When the reaction Si-H* + AlCl3 → Si-Cl* + AlHCl2 (ligand's swap with surface hydrogen) on Si(100)-(2×1), with one H on each dimer atom (1.18 nm² cell) is calculated with rev-vdW-DF2//r2SCAN+rVV10 (remark: not checked against measurements), the pre-reaction adsorption energy (negative = energetically favorable) is -0.74 eV, the ΔE from infinitely separated reactants to infinitely separated products is 0.48 eV, the energy of the adsorbed products relative to the separated reactants, prior to desorption is -0.30 eV and the ΔE for desorption of the volatile product is 0.78 eV. We ran HSE06-D3(BJ)//r2SCAN+rVV10 on the reaction Si2H6(g) → SiH3* + SiH3* (dissociative adsorption) at the two atoms of one dimer (bare Si and bare Si) on 3C-SiC(001)-2×1 with H on all other surface sites (1.52 nm² cell) (remark: not checked against measurements) and found that its ΔE_ads before reaction (negative if bound) is -0.89 eV and its ΔE_rxn from the separated reactants to the product is -3.45 eV.